Calculations on the etch step (*Si)(*SiH)2SiF + HF(g) → (*SiH)2SiF2 + *SiH (HF breaking the Si-Si back bond) on (110)-oriented silicon in which every top surface atom carries one H atom (in-plane cell area of 1.25 nm²) with rev-vdW-DF2//r²SCAN+rVV10 (remark: not checked against measurements) yield an E_ads of the reactant (negative if bound) of -0.27 eV and an E(product) − E(separated reactants) of -0.89 eV.
Calculations on the gas-phase reaction SiBr3N(CH3)2 → CH3NCH2 + SiHBr3 with ωB97M-V//PBE0-D3(BJ) (remark: this method missed its lab check on main-group barriers) yield an activation enthalpy at 298 K (one step) of 309.3 kJ/mol.
With r²SCAN, we obtain for an In atom (with a share of the trapped electrons; neighbours O at 2.11 and 2.18 Å; nearest metal In at 2.83 Å; 1.76 Å from the defect) at an O vacancy holding one H (charge -1; as H on metal; the missing O was bonded to 2 In and 1 Ga; nearest metals In at 1.8 Å, In at 2.1 Å, Ga at 2.1 Å, In at 3.7 Å and Ga at 3.7 Å) in amorphous In-Ga oxide (In:Ga = 1:1) (remark: not checked against measurements; a learned potential made the glass; metals trap two of the electrons, and in HSE06 such forms are almost never as stable as charge +1; without the cell's charged background, about 0.2 eV higher per unit of positive charge; with the core hole its sign may differ) an initial-state In 1s core-level binding energy shift relative to the In average in the defect-free film of 0.35 eV and a defect-induced initial-state shift in the In 1s binding energy of the same atom of 0.85 eV.
Calculations on LaMgGa [P-62m] (r2SCAN structure) with PBEsol + Boltzmann transport with a constant mean free path (remark: the same calculation in r2SCAN missed its lab check; so anisotropic that a polycrystal's value can lie far from the mean) yield an ordinary low-field Hall coefficient RH for B ∥ a at 295 K (negative for electrons) of -60.6 ×10⁻¹⁰ m³/C, an ordinary Hall resistivity per unit field ρH/B at 295 K for weak B along c (negative for electron-like conduction) of 35.7 ×10⁻¹⁰ m³/C and a low-field ordinary Hall constant at 295 K, averaged over field directions (positive if hole-like) of -28.5 ×10⁻¹⁰ m³/C.